Calculated properties

1. Nb3 Se4 (P6₃/m, no. 176): r²SCAN net magnetic moment 0.00 μB/atom
2. Br6 Pb4 S1 (Imm2, no. 44): r2SCAN+rVV10 net magnetic moment 0.00 μB/atom